Computed values

According to HSE06+D3, Ag2BeGeTe4 [I-4] has a net magnetization of 0.0 μB/atom.

According to r²SCAN+U, FeAl3O6 [R3] (temperature: 300) (remark: without scattering by spins) has a maximum directional κ_L at 300 K from the r2SCAN+U phonon Boltzmann transport equation of 18.92 W/m·K, an orientation-averaged κ_ph at 300 K with all elements monoisotopic (Boltzmann transport, r2SCAN with a Hubbard U correction) of 18.53 W/m·K, a r2SCAN+U phonon thermal conductivity in the a direction at 300 K from Boltzmann transport theory of 18.26 W/m·K, a lattice contribution to the thermal conductivity along b at 300 K (Peierls–Boltzmann equation, r2SCAN with a Hubbard U correction) of 18.26 W/m·K and a c-axis lattice thermal conductivity at 300 K from the Boltzmann transport equation with r2SCAN+U of 18.92 W/m·K.

At the r2SCAN level, tetragonal chromium aluminum phosphide (CrAlP) [I4mm, no. 107] shows an ε_∞ (r2SCAN) of 27.16.

At the r²SCAN, for the best-conducting or the mean polarisation level, orthorhombic copper diselenide (remark: above a zero of ε1 at 1.43 eV that is too damped to count) shows an energy of the first plasmon for the polarisation of highest conductivity or averaged over polarisations of 19.43 eV.

At the r²SCAN+rVV10 level, the rhombohedral W₂MoSe₄S₂ (0001) surface [R3m, no. 160] shows a surface energy per unit area of 0.2 J m-2.

At the r2SCAN level, hexagonal intermetallic Ag₂PbBi [P6̄m2, no. 187] shows a calculated electronic band gap of 0.0 eV.

According to r²SCAN+U, Fe5O8 [P43212] has a rigidity modulus of 56 GPa and a modulus of elasticity of 149 GPa.

At the HSE06, on the structure from r²SCAN+rVV10 level, diindium pentatelluride(I) [Cc, no. 9] shows a high-frequency dielectric constant (HSE06) of 11.28.

According to r2SCAN, CaYIr4 [P-6m2] has a net magnetization of 0.0 μB/atom.

At the r2SCAN level, the orthorhombic GaSCl (001) surface [Pbca, no. 61] shows an IP of 8.2 eV.

According to HSE06, orthorhombic TiGeO₄ [Cmmm, no. 65] has a calculated min. direct gap of 2.97 eV, a calculated E_g^SOC of 2.97 eV, a calculated density of 5.20 g/cm^3 and a formation energy with respect to competing phases of 24 meV/atom.

According to r²SCAN+U, GaCrF6 [Imma] has a rigidity modulus of 44 GPa and a modulus of elasticity of 109 GPa.

According to r2SCAN, tetragonal intermetallic Ca₁₃Zr₂Ir₂ [I4/mmm, no. 139] has a formation energy from the elements of -0.2 eV per atom.

At the r²SCAN+rVV10 level, the triclinic Cs₃Fe₂AuAl₂H₁₂ (11̄0) surface [P1̄, no. 2] (no spin) shows a surface energy per unit area of 0.3 J m-2.

According to r²SCAN+rVV10, AgCuZnAlS4 [I-4] (wavelength: 1064, thickness: 10) has a smallest principal plasma frequency ħω_p of 0.65 eV, a ratio of the second-largest to the largest principal plasma energy of 1, an optical transmission window width above the lowest-energy plasmon of 0.00 eV, a spectral reflectance at 1064 nm of 40 %, a Q_LSP (−ε′/ε″) at 1064 nm of 0.47 and a CIELAB L* of 42.

At the AMSET without the carriers' screening of phonons (r²SCAN's bands fitted to HSE06's, with spin-orbit coupling) level, orthorhombic copper technetium oxide (CuTcO₄) [Cmcm, no. 63] (temperature: 600, bands: hse06, carriers: holes, doping: 19) shows a p-type Seebeck coefficient S (10¹⁹ cm⁻³, 600 K, AMSET) of 530 μV/K, a maximum p-type power factor at 600 K from AMSET of 6.5 μW/(cm K²), a doping-optimised p-type AMSET power factor along the most favourable axis at 600 K of 13.8 μW/(cm K²), an AMSET peak σS² along the most favorable axis divided by σS² along the least favorable axis at equal p-type doping and 600 K of 21.4 and a ZT_max (p-type, T = 600 K, κ_ph assumed) of 0.33.

At the r2SCAN level, monoclinic intermetallic Ta₂Ni₄Ir [C2/m, no. 12] shows a bulk elastic modulus of 251 GPa.

According to vdW-DF3-opt2, orthorhombic Rb₄Pd₂PoSe₂S [Pmm2, no. 25] has a formation energy from the elements of -0.8 eV per atom.

According to DD-r²SCANH with spin-orbit coupling, Tl3VO4 [P63] has a calculated electronic band gap of 3.8 eV.

According to PBEsol, trigonal nickel hafnium sulfide (Ni₃Hf₇S₁₄) [P3̄, no. 147] has a rigidity modulus of 45 GPa and a modulus of elasticity of 113 GPa.

At the DD-r²SCANH with spin-orbit coupling level, tetragonal ordered Mg₀.₅Hg₀.₂₅Zn₀.₂₅Te [I4̄, no. 82] shows a calculated electronic band gap of 2.2 eV.

According to PBEsol, a (111) slab of cubic zirconium platinum aluminum nitride (Zr₃PtAl₂N) [Fd3̄m, no. 227] has a surface energy per unit area of 2.1 J m-2.

At the r²SCAN+rVV10 level, monoclinic Cd₃Se₂S [Cc, no. 9] shows a phonon thermal conductivity κ_ph in the direction where it is highest, from the Boltzmann equation with r2SCAN at 300 K of 5.30 W/m·K.

According to r²SCAN+rVV10, a (110) slab of orthorhombic hafnium tin sulfide (HfSn₂S₄) [Pbam, no. 55] has an IP of 5.4 eV.